Calculated properties

crystal  space group  system  method  result  measured
ordered Ga0.5Al0.5N  P3m1  -  PET-OMat-S (machine-learned potential)  formation energy per atom -0.99 eV per atom  -
Mn3Fe2RuAs3  Amm2  +1.6% [100] uniaxial strain  PET-OMat-S (machine-learned potential)  strain energy 1.199 meV per atom; stress along the uniaxial loading direction (positive for tension) 1.905 GPa  -
IrPtCu2Al8  C222  -  r2SCAN meta-GGA  average DOS within approximately ±0.4 eV of the Fermi level 0.365 states/eV per atom  -
Al5GaAs4Sb2  P1  +2% (100) biaxial strain  PBE0@PBE  calculated bandgap 2.05 eV  -
InGa3Al2As6  P3m1  -  DFT (PBE)  formation energy per atom -0.36 eV per atom  -
Sc2Pt8GaSb  R3m  pressurized to 3 GPa  DFT (PBEsol)  average volume per atom 17.1 Å³/atom  -
PbHfO3  Pm-3m  on the lattice of PbTiO3  PET-OMat-S (machine-learned potential)  bulk modulus K 285 GPa  unstrained PbHfO3 (orthorhombic perovskite, Pbam): bulk modulus 142 GPa
Mn2Fe2PtNi5  P4mm  -0.5% [001] uniaxial strain  DFT (PBE)  average volume per atom 12.2 Å³/atom  -